DFT results

With r²SCAN, we obtain for Hg$_{5}$Al$_{2}$ (No. 15) a Hg-site bond length averaged over the 12 nearest neighbours of 3.318 Å.